Computed values

reconstructed OH-terminated amorphous Al2O3 surface with 5.4 HCl/nm² added, recoil ejection of AlCl3 from the surface, AlCl3 launched as a whole along the outward normal, its Al having 1 bond to surface O and lying 1.57 Å below the outermost atom, 1.11 nm² surface cell, T = 0 K by r2SCAN molecular dynamics (remark: not checked against measurements; a learned potential made the glass) -> outward translational energy of desorbed AlCl3 (estimated, 5.869 eV recoil) 0.06 eV, outward translational energy of desorbed AlCl3 (estimated, 6.192 eV recoil) 0.34 eV, outward translational energy of desorbed AlCl3 (estimated, 6.533 eV recoil) 0.71 eV